Simulation summary

V₂N (#162), Na_V, chemical potentials bounded by the elemental phases or spontaneous vacancy formation, competing compounds not considered by RPBE on r2SCAN geometries (remark: not checked against measurements) -> solution energy (V-rich, Na from bulk Na) 3.44 eV, solution energy (N-rich, Na from bulk Na) 2.17 eV